DFT results

Calculations on the reaction NiCp2* → Ni(Cp)* + (Cp)* on Ni/Si-terminated NiSi(111) precovered with 2.6 N(CH3)2 per nm² (slab area 1.54 × 10⁻¹⁴ cm² per cell) with harmonic transition-state theory on RPBE//rev-vdW-DF2 (remark: only an estimate, as no saddle converged; may be too fast, as any rise to the separated fragments isn't counted; the reactant is unbound in this method, so this means little) yield a log10 k$_f$(200 °C) in s⁻¹ of -3.1, a log10 k$_f$(300 °C) in s⁻¹ of -0.3 and a log10 k$_f$(400 °C) in s⁻¹ of 1.7.

Calculations on a Si vacancy near the interface of nitrided SiO2 on the polar faces of 4H-SiC (3.2 Å into the 4H-SiC from interface 1, the Si face, (0001), of 4H-SiC against nitrided SiO2, at a site bonded to 4 C) with hybrid DFT (HSE06) (remark: one site in one model; this method missed its lab check) yield an effective correlation energy U for defect charge q = -2 of 0.66 eV and an effective correlation energy U for defect charge q = -3 of 0.47 eV.

With PBEsol on HSE06 geometries, we obtain for the (N$_\text{P}$–O$_\text{P}$) defect complex in zinc-blende GaP (charge 0, spin 1/2, about Cs symmetry, nucleus: P with 4 Ga at 2.35 to 2.43 Å, 2.43 Å from the atom with the most spin, mean of 2 alike) an integrated spin magnetization in the atom's Voronoi volume of 0.066 electrons.

With HISS, we obtain for Ge on Si's site next to interstitial H in α-quartz SiO2 (P3221) (net spin 0 μB at charge +1 and 1 μB at charge 0) (remark: it has rearranged away from the named sites; one charge is never the lowest (negative U); such values missed their lab check) an E$_{em}$ for electron capture at q = +1 (vertical, if radiative) of 0.41 eV, a vertical optical transition energy for electron ionization at q = 0 of 6.67 eV, a vertical luminescence energy for valence-band hole capture, initial defect charge 0 of 2.30 eV and a vertical photoionization energy for hole emission from charge state +1 of 8.56 eV.

With RPBE on r²SCAN geometries, we obtain for vacancy-assisted Mo migration in Al$_3$Ti (I4/mmm) (from substitutional Mo on the Al sublattice plus an Al vacancy, the most stable pair having Mo on an Ti site) (remark: not checked against measurements; a lower, disordered structure isn't counted; an upper bound; activation energies built on it missed their lab check) an activation energy for migration within the (001) plane of 1.64 eV, an upper limit on the migration energy for diffusion in all three dimensions of 2.00 eV and a highest saddle-point energy for solute jumps, relative to the most stable solute–vacancy pair of 1.33 eV.

With r²SCAN+rVV10, we obtain for a surface Al atom (bonded to F and 3 N, and to N of the adsorbate; 1.2 Å below the adsorbate-free surface's top heavy atom) beside intact adsorbed Hf(NMe2)4 on AlN(10-10), with one F on each top Al and one H on each top N (adsorbed at an areal density of 1.08/nm²) a r(Al-F) of 1.82 angstrom, a shortest Al–N bond of 1.93 angstrom, a longest Al–N bond length of 2.05 angstrom and an Al–N bond length to the adsorbate of 2.16 angstrom.

Calculations on an additional H atom in a-W$_{64}$B$_{20}$N$_{16}$ (one model cell, minimum-energy site, neighbouring W (1.85, 1.88 Å) and B (2.26 Å), no ZPE) with RPBE on rescaled r²SCAN geometries (remark: not checked against measurements; a learned potential made the glass) yield an incorporation energy per atom at the most stable site (H$_2$ gas reference) of 0.15 eV.

Calculations on the recoil ejection of TiO2 from the surface of TiN(100) with each replaced N exchanged for 2 O, 1.4 per nm², starting from the bare surface (Ti at z$_{top}$ − 1.65 Å (z$_{top}$ = highest atom), TiO$_2$ kicked as one unit along the outward normal with its shared ligands, bonded to the surface via 4 Ti-N and 4 O-Ti, A = 0.71 nm², T = 0 K, 13.15 eV recoil, single trajectory) with r²SCAN molecular dynamics yield a surface-normal KE of TiO$_2$ at 9.37 fs of 11.93 eV, a surface-normal KE of TiO$_2$ at 19.65 fs of 9.42 eV, a surface-normal KE of TiO$_2$ at 31.22 fs of 6.88 eV, a surface-normal KE of TiO$_2$ at 44.32 fs of 4.96 eV, a surface-normal KE of TiO$_2$ at 59.04 fs of 3.85 eV and a surface-normal KE of TiO$_2$ at 77.97 fs of 2.76 eV.

Calculations on aqueous H$_2$O$_2$ oxidation, with HF participating, of the Ge–Si bond in a cluster mimicking SiGe (GeH$_3$-SiH$_3$) (multi-step oxidation pathway, 3 extra explicit waters, 1 mol L⁻¹ pre-associated etchant) with ωB97M-V/C-PCM//B3LYP-D4 (remark: this method missed its lab check) yield a ΔG(separated reactants → reactant complex) at 25 °C of 33.5 kJ/mol, a ΔG (separated reactants → intermediate, bond uncleaved, T = 25 °C) of 119.7 kJ/mol, a Gibbs energy of the second transition state relative to the separated reactants (Ge-O forms, Ge-Si breaks, O-O breaks and 2 H transfers, 25 °C) of 138.4 kJ/mol and a ΔG$_{PC}$ relative to isolated reactants (T = 25 °C) of -403.0 kJ/mol.

Calculations on Sc–O bond cleavage by H$_3$PO$_4$ in the scandium silicate cluster model Sc(OH)$_2$(H$_2$O)-OSi(OH)$_3$ in aqueous solution (3 additional explicit water molecules, 1 M etchant, alternative to the lowest pathway found, incoming group binds to the metal first) with LC-ωPBE-D3(BJ)/SMD//B3LYP-D4 (remark: this method missed its lab check; the metal has fewer neighbors than in many solids, so may react far more easily than its film; the metal may hold too few waters; ωB97M-V's barriers on metals are below measured ones; forms with a further bridge, which can be much lower, were left out) yield an activation free energy at 25 °C (largest rise from the reactants or any earlier minimum) of 63.6 kJ/mol.

Calculations on vacancy-assisted Os migration in W$_2$C (P$\bar{3}$1m) (occupying the W lattice site, associated with a missing W atom) with DFT (r2SCAN) yield a Bader atomic charge of osmium in the transition-state configuration of -0.16 e, a magnetic moment of Os at the transition state of 0 μB, a transition-state relaxation volume of -4.6 Å3, a nearest osmium-carbon distance at the transition state of 2.09 angstrom and a nearest osmium-tungsten distance at the transition state of 2.64 angstrom.

Calculations on the reaction B(CH3)3(g) → B(CH3)2* + CH3* (dissociative adsorption) at the two atoms of one dimer (bare Si and bare Si) on otherwise H-covered 2×1 surface of 3C-SiC(001) (slab model with a 1.52 nm² lateral cell) with HSE06-D3(BJ)//r²SCAN+rVV10 (remark: r2SCAN+rVV10 missed its lab check on barriers; a lower path may exist) yield an activation energy with respect to the adsorbed reactant of 0.12 eV, a saddle-point energy relative to the separated reactants of -0.61 eV, a reverse barrier from an intermediate of 2.32 eV and an overall activation energy, largest rise from any state to a later one of 0.12 eV.

Calculations on Au on Ce's site in fluorite CeO2 with r²SCAN with HSE06 band edges (remark: spin-orbit coupling matters here, and is left out; less sure for a partly filled d or f shell; r2SCAN misplaces the host's 4f levels; the host's gap may be too narrow) yield a transition level (+/−) above E$_v$ of 1.25 eV and a transition level (+/−) below E$_c$ of 2.38 eV.

Calculations on the (C$_\text{O}$–Nb$_\text{Hf}$) defect complex in monoclinic HfO$_2$ (P2$_1$/c) (charge 0, spin 1/2, on the O site with 4 Hf at a mean 2.20 Å, about C1 symmetry, nucleus: O with 3 Hf at 2.04 to 2.15 Å, 2.9 Å from the atom with the most spin) with hybrid DFT (HSE06) (remark: this charge is never the stable one) yield a PAW-sphere p spin population of the atom of 0.019 electrons.

With r²SCAN+rVV10, we obtain for ZrO$_2$:Zn,W (6.25 and 6.25 cat%, respectively) in the monoclinic P21/c phase (fully relaxed, single Zr$_{28}$Zn$_2$W$_2$O$_{64}$ SQS) a mass density of 6.107 g/cm^3 and an effective polar phonon frequency of 336 1/cm.

With harmonic transition-state theory on RPBE//rev-vdW-DF2, we obtain for the reaction AlH$_3$(N(CH$_3$)$_3$)* → AlH$_2$(N(CH$_3$)$_3$)* + H* on Mo(110) precovered with 5.3 I per nm² (slab area 1.12 × 10⁻¹⁴ cm² per cell) (remark: it may split as it lands; may be too fast, as any rise to the separated fragments isn't counted) a log10 k$_f$(200 °C) in s⁻¹ of 10.9, a log10 k$_f$(300 °C) in s⁻¹ of 11.4 and a log10 k$_f$(400 °C) in s⁻¹ of 11.7.